compound  symmetry  method  result
CaF₄S₂Y₂  I4/mmm  r2SCAN  theoretical density 4.33 g/cc; E_hull (compound itself excluded from the hull) 8 meV/atom; cohesive energy Ec 5.83 eV per atom
O₆SrTi₂Tl₂  I4/mmm  PBEsol  theoretical density 6.79 g/cc; E_hull (compound itself excluded from the hull) 90 meV/atom